DFT results

[r2SCAN] Sc6N5 [C2/m, #12]: mean distance from N to its 6 nearest neighbours = 2.242 Å
[PBEsol] Nb3Mo2CrC5N [Cm] (remark: not the ground state): mean distance from N to its 6 nearest neighbours = 2.196 Å, mean distance from C to its 6 nearest neighbours = 2.205 Å
[PBEsol] Nb3Mo2CrC4N2 [C2/m, #12] (remark: not the ground state; doubtful): mean distance from N to its 6 nearest neighbours = 2.180 Å, mean distance from C to its 6 nearest neighbours = 2.201 Å
[PBEsol] W6Mo3Cr3C2N10 [Cm, #8]: mean distance from N to its 6 nearest neighbours = 2.138 Å, mean distance from C to its 6 nearest neighbours = 2.130 Å
[PBEsol] Mn6Sn2CN [C2/m, #12]: mean distance from N to its 6 nearest neighbours = 1.937 Å, mean distance from C to its 6 nearest neighbours = 1.961 Å